Calculated properties

amorphous HfO2 with 6.7 F per nm², surface Hf atom (bonded to 7 O, and to F of the adsorbate; 3.8 Å below the adsorbate-free surface's top heavy atom) beside intact adsorbed F2, coverage 0.84 per nm² by PBEsol ΔSCF on r2SCAN+rVV10 geometries (remark: its lab check passed, but had no case like this; one small patch, and a learned potential made the glass; the surface is metastable, as it has a lower form; partly dissociated, with a bond stretched by over 18%; at best metastable, as a reacted form is lower; less sure for a transition metal in a compound) → Hf 4f7/2 BE shift from the substrate signal 0.53 eV